1. amorphous SiO₂ with 4.1 OH per 100 Å² of surface, reaction O-H* + Hf(NMe2)4 → O-Hf(NMe2)3* + HNMe2 (Hf(NMe2)4 = tetrakis(dimethylamido)hafnium) at a full inhibitor layer of 1,2,4-triazole (bound by triazole + OH* → C2H2N3* + H2O; 3.4 per nm²), less one molecule per cell,, 1.45 nm² cell, gas at 10 Pa: transition-state theory on r2SCAN+rVV10 (remark: not checked against measurements; from a constrained structure, not a true saddle; one patch of a glass that a learned potential made; the slab has a lower form; with estimated vibrations) log10 of the net rate per site in s⁻¹ at 150 °C, ignoring competing reactions 4.1, log10 of the net rate per site in s⁻¹ at 250 °C, ignoring competing reactions 4.1, log10 of the net rate per site in s⁻¹ at 350 °C, ignoring competing reactions 4.0